a single Mn adatom at a B step (with a triangular microfacet) of Ag(111) by transition-state theory on r²SCAN+rVV10 (remark: this method missed its lab check on barriers) → rate per path of descending the step by a hop (25 °C) 240000 s⁻¹, rate per path of descending the step by a hop (100 °C) 5.8e+06 s⁻¹, rate per path of descending the step by a hop (250 °C) 2.2e+08 s⁻¹, rate per path of descending the step by a hop (400 °C) 1.7e+09 s⁻¹
stepped Au(100) surface with a single Pd adatom at a close-packed step by transition-state theory on r²SCAN+rVV10 (remark: this method missed its lab check on barriers) → rate per path of descending the step by a hop (25 °C) 4.6e-08 s⁻¹, rate per path of descending the step by a hop (100 °C) 0.00045 s⁻¹, rate per path of descending the step by a hop (250 °C) 16 s⁻¹, rate per path of descending the step by a hop (400 °C) 5200 s⁻¹